We ran r2SCAN shifted to the HSE06 gap+SOC on Cs2Pb2S2Te (space group C2/m) and found that its onset of direct absorption at 10 per μm is 1.70 eV and its efficiency of an ideal solar cell 0.5 μm thick by direct absorption is 26.3 %. When Zn2Co3O8 (zinc cobalt oxide) (space group P-1) is calculated with r2SCAN+U, the bulk modulus is 166 GPa. We ran r²SCAN on half-Heusler AsCoTi and found that its distance to the next valence band is 0.00 eV. When Ni4Ag2Si7 (space group C2/m) is calculated with r²SCAN, the calculated band gap is 0.00 eV. When intermetallic La3Pt4Zn2 (space group C2/m) is calculated with r²SCAN, the reflectance (450 nm) is 44 %, the reflectance (550 nm) is 43 %, the reflectance (633 nm) is 49 % and the reflectance (650 nm) is 50 %. When intermetallic Zr2Pd3Pt3 (space group Pmmm) is calculated with r²SCAN, the calculated band gap is 0.00 eV. When K2NpGeTe4 (space group P2/m) is calculated with r2SCAN+rVV10, the hole mass (along a) is 0.54 m_e, the hole mass (along b) is 1.2 m_e and the hole mass (normal to the ab plane) is 12 m_e. When CaPtO3 (space group Cmcm) is calculated with r²SCAN, the shear modulus is 80.5 GPa, the Young's modulus is 209 GPa, the Poisson ratio is 0.30, the density is 8.23 g/cm³, the hydrostatic bulk modulus is 168 GPa and the universal anisotropy index is 0.70. When intermetallic Y2Ni3Ga6 (space group P-62m) is calculated with r²SCAN, the states at the Fermi level is 0.50 per eV per atom. We ran r²SCAN on intermetallic Sr8PtAu2 (space group C2/m) and found that its mean Bader basin volume (Sr) is 34.0 Å³, its mean Bader basin volume (Pt) is 62.6 Å³ and its mean Bader basin volume (Au) is 63.7 Å³. When Lu6UO12 (lutetium uranium oxide) (space group R-3) is calculated with r²SCAN, the mean Bader basin volume (Lu) is 12.0 Å³, the mean Bader basin volume (U) is 14.3 Å³ and the mean Bader basin volume (O) is 14.0 Å³. When C20H28CuN10O8 (space group P-1) is calculated with r2SCAN+rVV10 shifted to the HSE06 gap, the refractive index at long wavelengths is 1.64, the electronic permittivity is 2.70, the refractive index at 589 nm is 1.66, the birefringence at long wavelengths is 0.125, the birefringence at 589 nm is 0.132 and the Abbe number is 48. We ran r2SCAN+rVV10 on Ge2PaRb3Te6 (space group C2/m) and found that its formation energy is -0.82 eV/atom. When C12H12Br2CdN4O6 (space group Fdd2) is calculated with r2SCAN+rVV10 shifted to the HSE06 gap, the refractive index at long wavelengths is 1.87, the electronic permittivity is 3.51, the refractive index at 589 nm is 1.99, the birefringence at long wavelengths is 0.341, the birefringence at 589 nm is 0.465 and the Abbe number is 7.7. We ran r²SCAN on intermetallic Y2CuZn7 (space group P-4m2) and found that its shear modulus is 22.9 GPa, its Young's modulus is 63.2 GPa, its Poisson ratio is 0.38, its density is 6.66 g/cm³, its hydrostatic bulk modulus is 88.1 GPa and its universal anisotropy index is 2.2. When BiCl4N3S4 (space group P-1) is calculated with r2SCAN+rVV10 shifted to the HSE06 gap, the refractive index at long wavelengths is 2.12, the electronic permittivity is 4.49, the refractive index at 589 nm is 2.24, the birefringence at long wavelengths is 0.466, the birefringence at 589 nm is 0.582 and the Abbe number is 11. When ordered ScMg0.25Zn0.75 (space group P4/mmm) is calculated with r²SCAN, the nearest neighbours (Sc–Zn) is 2.86 Å and the nearest neighbours (Sc–Mg) is 3.17 Å. We ran r²SCAN on Ca2Co2Rh3B4 (calcium cobalt rhodium boride) (space group Fmmm) and found that its volume is 12.6 Å³/atom. We ran r2SCAN+rVV10 on BaINSr (space group R-3m) and found that its hole mass (in the ab plane) is 4.0 m_e. We ran r2SCAN+rVV10 on Sn5Sb4As (space group I4/mmm) and found that its electrons per atom (filled shells, Sn 5s) is 1.6, its band centre from the Fermi level (filled shells, Sn 5s) is -6.88 eV, its electrons per atom (filled shells, Sn 5p) is 2.3, its electrons per atom (filled shells, Sb 5s) is 1.6, its band centre from the Fermi level (filled shells, Sb 5s) is -9.17 eV and its electrons per atom (filled shells, Sb 5p) is 3.3. When C-type CrP3O9 (space group Cc) is calculated with r2SCAN+U shifted to the HSE06 gap, the onset of direct absorption at 1 per μm is 5.34 eV, the calculated onset above band gap is 0.13 eV, the onset of direct absorption at 10 per μm is 6.57 eV, the direct absorption at 589 nm is 0.00 per μm and the efficiency of an ideal solar cell 0.5 μm thick by direct absorption is 0.0 %. We ran r²SCAN on intermetallic YThPt6 (space group P4/mmm) and found that its reflectance (450 nm) is 61 %, its reflectance (550 nm) is 62 %, its reflectance (633 nm) is 55 % and its reflectance (650 nm) is 54 %. When intermetallic Hf6Zn7 (space group R-3m) is calculated with r²SCAN, the shear modulus is 69.2 GPa, the Young's modulus is 174 GPa, the Poisson ratio is 0.26, the density is 11.3 g/cm³, the hydrostatic bulk modulus is 118 GPa and the universal anisotropy index is 0.02. When Ce2O2Sb (space group I4/mmm) is calculated with r²SCAN, the states at the Fermi level per eV per atom of its element (Ce 5d) is 0.15, the states at the Fermi level per eV per atom of its element (Ce 4f) is 2.80, the states at the Fermi level per eV per atom of its element (Sb 5s) is 0.009, the states at the Fermi level per eV per atom of its element (Sb 5p) is 0.71 and the states at the Fermi level per eV per atom of its element (O 2p) is 0.042.